DFT results

GaVO4 (Cmcm) by PET-OMAD-S (machine-learned potential) → bulk elastic modulus 99 GPa
Nb4B2SnSe (P-6m2) by MACE-MPA-0 (machine-learned potential) → bulk elastic modulus 143 GPa
In3Al2N2Sb3 (R3m) by MACE-MPA-0 (machine-learned potential) → bulk elastic modulus 56 GPa
HfZrH4 (P4/mmm) by PET-OMAD-S (machine-learned potential) → bulk elastic modulus 145 GPa
YCo2P2 (I4/mmm) by SevenNet-l3i5 (machine-learned potential) → bulk elastic modulus 152 GPa
zinc silicate (Zn2SiO4) (Pbam) by PBEsol → bulk elastic modulus 185 GPa
VTaNbIr (F-43m) by PET-OMAD-S (machine-learned potential) → bulk elastic modulus 225 GPa
Mg3Zn3S2Se2Te2 (P1) by MACE-MPA-0 (machine-learned potential) → bulk elastic modulus 47 GPa
HgCdSSe (Pmm2) by PBEsol → bulk elastic modulus 56 GPa
Hf2ZrGa3Al6 (Fmmm) by MACE-MPA-0 (machine-learned potential) → bulk elastic modulus 104 GPa
In4Sn3Pb (C222) by MACE-MPA-0 (machine-learned potential) → bulk elastic modulus 37 GPa
ordered CdSe0.5S0.25Te0.25 (Cmmm) by PBEsol → bulk elastic modulus 68 GPa